Simulation summary

AM05 gives CoCu5 [Cmmm, no. 65] a computed bandgap energy of 0.00 eV.